Simulation summary

compound  case  theory  remark  result
β-Si3N4(0001) (NH2: 6.0 nm⁻², NH: 6.0 nm⁻²)  band of the antisymmetric deformation of CH3 bonded to N (12 modes per cell) at the reacting site after the step N-H* + Hf(NMe2)4 → N-Hf(NMe2)3* + HNMe2, 1.5 nm² per periodic cell  rev-vdW-DF2  such values missed their lab check in r2SCAN+rVV10; the product may have lower forms  intensity-weighted band centre (harmonic) 1433 cm-1
diamond cubic Si  pair made of C in an interstitial position and O in an interstitial position, charge 0, Cs symmetry, local vibrational mode: the 2nd highest of 5  r2SCAN meta-GGA  -  ¹²C→¹³C isotope shift of the harmonic frequency for the defect's C atom -24.6 cm-1
surface reaction between MoCl5* and AlH3* giving AlH3Cl* and MoCl4* on molybdenum (110)  -  harmonic transition-state theory on RPBE//rev-vdW-DF2  a bond is so stretched that an adsorbate may be little more than its pieces; only an estimate, as no saddle converged  lg(k_rev/s⁻¹) at 300 °C, site-normalised, unit coverages -2.1
unsupported 6-cation-layer slab model of the rutile (P42/mnm) GeO2 (101) surface  double-sided adsorption, 2 H2O per side per (2×1) cell of 46 Å²  one-shot HSE06 on r²SCAN+rVV10 orbitals and geometries  the same calculation in r2SCAN+rVV10 missed its lab check  surface energy (mean of both faces, relative to the crystal and free H2O at 0 K) 0.6 J/m^2; ΔE per adsorbed H2O with respect to the clean film (negative when adsorption is favored) -1.477 eV
substitutional Cl on one Si site 4.2 Å below the Si-terminated TaSi2(10-12) surface  -  rev-vdW-DF2  this method missed its lab check on pure metals  substitution energy ΔE_sub (Cl source: HCl gas minus 0.5 H2, Si sink: solid Si) 3.12 eV
gaseous IrBr3  name: iridium tribromide  ωB97M-V//ωB97X-D3(BJ)  a ground state's spin is unsure  weight of Ir-centered 5d orbitals in the relaxed anion's excess-electron orbital 68 %; weight of Br-centered 4p orbitals in the relaxed anion's excess-electron orbital 31 %; RMS radius of the excess-electron orbital in the relaxed anion 1.8 Å
cubic ScN  -  rev-vdW-DF2  -  closest N–N separation 3.175 Å; minimum N-Sc distance 2.245 Å; closest Sc–Sc separation 3.175 Å
Co(0001) (clean surface)  C atom (in C5O5W; bonded to O and W, and to 2 Co of the surface) of reacted W(CO)6 (split into C5O5W (on Co) and CO (on Co)), adsorption density 1.19 nm⁻²  r²SCAN+rVV10  other products may be lower  bonded C–O distance 1.21 Å; bonded C–W distance 2.11 Å; shortest C–Co bond length to the surface 1.95 Å; maximum C–Co bond distance to the substrate 2.38 Å; z coordinate relative to the highest non-hydrogen atom of the slab without adsorbate 1.7 Å